formula; system; method; mean length of its Al-Cl bonds to the surface before the kick [Å]; mean d_Al-Cl within the group before the kick [Å]; summed Bader atomic charges of the moiety before the momentum kick [e]; Bader partial charge on the recoil aluminum atom before it is kicked [e]; mean Bader charge on the bonded Cl neighbors before the kick [e]
surface obtained by adding 18.9 Cl atoms per nm² to bare Al(100); recoil ejection of AlCl2 from the surface, AlCl2 launched as a whole along the outward normal, its Al having 2 bonds to surface Cl and lying 1.30 Å below the outermost atom, 1.27 nm² surface cell, T = 0 K; r²SCAN; 2.26; 2.06; 0.82; 2.37; -0.83